First-principles data

At the r2SCAN+SOC level, Ti$_{5}$NbTa$_{2}$C$_{6}$ (titanium niobium tantalum carbide) (Amm2) (remark: doubtful: it includes the strain energy of another functional's geometry) shows a formation energy referenced to the Cmcm phases of Ti$_{3}$TaC$_{3}$ and Nb$_{3}$TaC$_{3}$ of -15.98 meV per atom.